compound; symmetry; method; N(EF) [per eV per atom]
Sr-Ag-Au-Zn compound Sr₂AgAu₃Zn₄; P4̄m2; r²SCAN; 0.41
La₆SbAs₅; C2/m; r²SCAN+rVV10; 0.029
Y₂Ni₂SiC; Immm; r²SCAN; 0.76
Ti-Pt-Zn compound TiPt₂Zn₂; Cmmm; r²SCAN; 0.39